Computed values

crystal & symmetry & system & functional & remark & result & experiment \\
\hline
rocksalt CdTe & - & ε$_{biax}$ = +1.5% in the (110) plane & DFT (r2SCAN) & - & density of states within about 0.2 eV of the Fermi energy 0.411 states/eV per atom; mean carrier speed at the Fermi energy 4.983 10⁵ m/s; strain energy E$_s$ 2.725 meV per atom; ⟨σ$_∥$⟩ (tension positive) 1.192 GPa & - \\
trigonal BaFeRhO$_6$ & P312 & under an applied pressure of 3 GPa & DFT (PBEsol) & doubtful & density of states within about 0.2 eV of the Fermi energy 0.241 states/eV per atom; near-E$_F$ spin polarization 42.01 %; maximum local spin moment 1.740 μ_B & - \\
cubic TaCr$_2$ & Fd-3m & - & DFT (PBEsol) & - & density of states within about 0.2 eV of the Fermi energy 1.010 states/eV per atom; arithmetic mean of the Voigt and Reuss shear moduli 85.77 GPa; E$_{VRH}$ 232.0 GPa; C$_{11}$ 361.7 GPa; C$_{12}$ 211.7 GPa; C$_{44}$ 93.81 GPa & - \\
monoclinic Hf$_2$RuGe & P2$_1$/m & - & hybrid DFT (HSE06) & - & density of states within about 0.2 eV of the Fermi energy 0.160 states/eV per atom & - \\
tetragonal BaSrAu$_2$S$_2$Br$_2$ & P4mm & - & DFT (PBEsol) & - & density of states within about 0.2 eV of the Fermi energy 0.403 states/eV per atom & - \\
rhombohedral TaWCSi & R3m & - & DFT (PBEsol) & - & density of states within about 0.2 eV of the Fermi energy 0.711 states/eV per atom; mean carrier speed at the Fermi energy 4.321 10⁵ m/s & - \\
Ga₄InAlCu₂La₂ & Pmm2, #25 & +0.75% (100) biaxial strain & r²SCAN+D4 & - & density of states within about 0.2 eV of the Fermi energy 0.268 states/eV per atom & - \\
orthorhombic Pt$_4$In$_3$Tl & Fmmm & - & DFT (PBEsol) & - & density of states within about 0.2 eV of the Fermi energy 0.391 states/eV per atom; arithmetic mean of the Voigt and Reuss shear moduli 8.57 GPa; E$_{VRH}$ 25.23 GPa; Poisson's ratio (Voigt–Reuss–Hill average) 0.471; aggregate compressional wave velocity V$_P$ 3.198 km s⁻¹; S-wave velocity of the polycrystalline material 0.744 km s⁻¹ & - \\
hexagonal NbS & P-6m2 & ε$_{biax}$ = +1.5% in the (0001) plane & DFT-LDA & - & density of states within about 0.2 eV of the Fermi energy 0.598 states/eV per atom; mean carrier speed at the Fermi energy 5.712 10⁵ m/s; strain energy E$_s$ 6.502 meV per atom; ⟨σ$_∥$⟩ (tension positive) 4.811 GPa & - \\
karelianite (V$_2$O$_3$) & - & under an applied pressure of 3 GPa & DFT (PBEsol) & - & density of states within about 0.2 eV of the Fermi energy 0.309 states/eV per atom; near-E$_F$ spin polarization 18.65 %; maximum local spin moment 1.010 μ_B & V2O3 (R-3c) at ambient pressure: ordered moment 1.2 μB (for V) \\
orthorhombic MoSe$_3$ & Imma & - & TPSS & - & density of states within about 0.2 eV of the Fermi energy 0.700 states/eV per atom & - \\
tetragonal MnCu$_4$Al$_5$ & P4/mmm & - & DFT (PBEsol) & doubtful & density of states within about 0.2 eV of the Fermi energy 0.351 states/eV per atom & - \\
Pr2CuN3 & Immm & - & PBEsol+U & - & density of states within about 0.2 eV of the Fermi energy 0.419 states/eV per atom; near-E$_F$ spin polarization 51.09 %; maximum local spin moment 1.807 μ_B & - \\
tetragonal BeCu$_2$PbSe$_4$ & I-42m & - & MS0 & - & density of states within about 0.2 eV of the Fermi energy 0.331 states/eV per atom & - \\
trigonal Ti$_2$SnSe$_6$ & P-31m & - & DFT-LDA & - & density of states within about 0.2 eV of the Fermi energy 0.385 states/eV per atom & - \\
Co3PdNi4 & C2/m & at 10 GPa & BEEF-vdW & - & density of states within about 0.2 eV of the Fermi energy 1.046 states/eV per atom; near-E$_F$ spin polarization -72.32 %; maximum local spin moment 1.703 μ_B & - \\
GaSb & Fm-3m & - & DFT (PBEsol) & - & density of states within about 0.2 eV of the Fermi energy 0.542 states/eV per atom; mean carrier speed at the Fermi energy 11.74 10⁵ m/s & - \\
orthorhombic Ti$_5$Fe$_3$ & Cmmm & - & DFT (r2SCAN) & - & density of states within about 0.2 eV of the Fermi energy 1.158 states/eV per atom; arithmetic mean of the Voigt and Reuss shear moduli 50.09 GPa; E$_{VRH}$ 136.8 GPa; Poisson's ratio (Voigt–Reuss–Hill average) 0.365; aggregate compressional wave velocity V$_P$ 6.166 km s⁻¹; S-wave velocity of the polycrystalline material 2.841 km s⁻¹ & - \\
monoclinic Ni$_3$AgSn$_3$ & Cm & at the lattice parameters of Ni$_3$CuSn$_3$ & HSE12s & - & density of states within about 0.2 eV of the Fermi energy 0.349 states/eV per atom & - \\
tetragonal LaOs$_2$Hg$_2$C & P4/mmm & - & DFT-LDA & - & density of states within about 0.2 eV of the Fermi energy 0.655 states/eV per atom; arithmetic mean of the Voigt and Reuss shear moduli 87.71 GPa; E$_{VRH}$ 227.5 GPa; C$_{11}$ 384.6 GPa; C$_{12}$ 117.9 GPa; C$_{13}$ 124.1 GPa & - \\
B2 PdCu & Pm-3m & - & hybrid DFT (HSE06) & - & density of states within about 0.2 eV of the Fermi energy 0.207 states/eV per atom; mean carrier speed at the Fermi energy 9.843 10⁵ m/s & - \\
gamma′-Pt$_3$Al & - & ε$_{biax}$ = +1% in the (111) plane & DFT (PBEsol) & - & density of states within about 0.2 eV of the Fermi energy 0.667 states/eV per atom; mean carrier speed at the Fermi energy 3.836 10⁵ m/s; strain energy E$_s$ 3.593 meV per atom; ⟨σ$_∥$⟩ (tension positive) 4.327 GPa & - \\
rhombohedral GeSbTe$_3$ & R3m & +4.5% (0001) biaxial strain, out-of-plane dimension fixed & rev-vdW-DF2 & - & density of states within about 0.2 eV of the Fermi energy 0.762 states/eV per atom; ⟨σ$_∥$⟩ (tension positive) 3.244 GPa & - \\
Co2Pt2Ni3 & Cmmm & - & DFT (r2SCAN) & - & density of states within about 0.2 eV of the Fermi energy 0.707 states/eV per atom; near-E$_F$ spin polarization -59.23 %; maximum local spin moment 2.069 μ_B & - \\